{"formula": "Ru(0001) with 1 ML of H in fcc sites", "case": "surface Ru atom (bonded to 2 H and 9 Ru; level with the adsorbate-free surface's top heavy atom; one of 3 alike) beside reacted SiMe2(NMe2)2 (turned into C6H19N2Si (with H from the slab, with no bond to the surface)), areal coverage of 0.99 per square nanometer", "xc": "r2SCAN on r2SCAN+rVV10 geometries", "remark": "other products may be lower", "ground-state Bader charge of Ru [e]": 0.06, "QTAIM charge of Ru in the presence of the core hole, including the hole's charge [e]": -0.24}
{"formula": "pristine RuAl(110)", "case": "surface Ru atom (bonded to H, 6 Al and 4 Ru, and to C of the adsorbate; 0.1 Å above the adsorbate-free surface's top heavy atom; one of 2 alike) beside reacted GaMe3 (split into CH3Ga (on Ru), CH3 (on Ru) and CH3 (on Al and Ru)), areal coverage of 1.00 per square nanometer", "xc": "r2SCAN on r2SCAN+rVV10 geometries", "remark": "other products may be lower", "ground-state Bader charge of Ru [e]": -1.56, "QTAIM charge of Ru in the presence of the core hole, including the hole's charge [e]": -1.42}